DFT results

At the the Wannier-Mott model (on r2SCAN's masses and permittivity) level, SnP₂Se₆ (R3) shows an exciton binding energy E_b (Wannier–Mott model) of 0.069 eV and an a_exc (Wannier-Mott) of 14.6 Å.